HSE06-D3(BJ)//r2SCAN+rVV10 run on α-cristobalite SiO2(101) with 4.9 F per nm², ligand transfer F* + SiCl(CH3)3 → Cl* + SiF(CH3)3, which hands Cl to a top Si atom (originally bonded to 3 O and 1 F), 1.63 nm² cell (remark: not checked against measurements) finished: adsorption energy of the unreacted molecule (negative = exothermic) = -0.48 eV, ΔEr from isolated reactants to desorbed products = 0.12 eV, ΔE_rxn (separated reactants → adsorbed products, before desorption) = -0.23 eV, product desorption energy = 0.35 eV
HSE06-D3(BJ)//r2SCAN+rVV10 with a CCSD(T) cluster correction run on H-terminated Si(110) (one H per surface Si atom), etch step (*Si)(*SiH)2SiF + HCl(g) → (*Si)(*SiH)SiClF + *SiH2 (HCl breaking the Si-Si chain bond), simulation box with 1.25 nm² in-plane area (remark: not checked against measurements) finished: adsorption energy of the pre-reaction complex (negative if exothermic) = -0.21 eV, product energy relative to the separated reactants = 0.13 eV